First-principles data

The reaction Si* + 2 BCl3(g) → [2 B in Si's place, with 2 Cl adsorbed]* + SiCl4(g) at a top Si atom (originally bonded to 4 O) on amorphous SiO2 with 1.4 free OH per nm² (1.45 nm² cell) was studied in HSE06-D3(BJ)//r2SCAN+rVV10 (remark: not checked against measurements; a state may be metastable; one patch of a glass that a learned potential made; the site is in a strained three-membered ring; the surface is metastable, as it has a lower form), where its conversion reaction energy equals -2.96 eV.